Calculated properties

Calculations on ordered SnS1.5Se0.5 (R-3m) with PET-OMAD-S (machine-learned potential) yield an E_f of -0.41 eV per atom.